Calculated properties

Q: What does r2SCAN+U give for PdCrTaO6 (space group P4_2nm, No. 102)?
A: The B0 is 234 GPa.

Q: What does r2SCAN meta-GGA give for BaAgCr2O8 (space group P-1, No. 2)?
A: The B0 is 49 GPa.

Task: estimate the r2SCAN+rVV10 result for Bi9Sb (space group Cm, No. 8).
Answer: B0 35 GPa

Task: estimate the r2SCAN meta-GGA result for Sm2Al3Ge4 (space group Cmce, No. 64).
Answer: B0 81 GPa

Q: What does r2SCAN+rVV10 give for Na2Mg(SO3)2·2H2O (space group P-1, No. 2)?
A: The B0 is 34 GPa.

Q: What does r2SCAN+rVV10 give for C10H8I2N2O2Pb (space group C2/c, No. 15)?
A: The B0 is 13 GPa.

Q: What does r2SCAN meta-GGA give for Mg3IrPt2In3 (space group P-62m, No. 189)?
A: The B0 is 76 GPa.

Task: estimate the r2SCAN meta-GGA result for Er2Ti3Si4 (space group P4_12_12, No. 92).
Answer: B0 122 GPa

Q: What does r2SCAN meta-GGA give for BaCr4S7 (space group P2_1/c, No. 14)?
A: The B0 is 63 GPa.

Task: estimate the r2SCAN meta-GGA result for BaAl(BO3)F2 (space group P-62c, No. 190).
Answer: B0 79 GPa

Task: estimate the r2SCAN meta-GGA result for InB3O6 (space group C2, No. 5).
Answer: B0 93 GPa

Q: What does r2SCAN meta-GGA give for V2PdPt9 (space group P4/mmm, No. 123)?
A: The B0 is 251 GPa.

Task: estimate the r2SCAN meta-GGA result for BaCdAsF (space group P4/nmm, No. 129).
Answer: B0 50 GPa

Task: estimate the r2SCAN meta-GGA result for SrIr3Ge2 (space group P6/mmm, No. 191).
Answer: B0 174 GPa

Task: estimate the r2SCAN meta-GGA result for LaSc2Zn (space group P4/mmm, No. 123).
Answer: B0 50 GPa

Q: What does r2SCAN meta-GGA give for Ca2ScVO6 (space group P2_1/c, No. 14)?
A: The B0 is 175 GPa.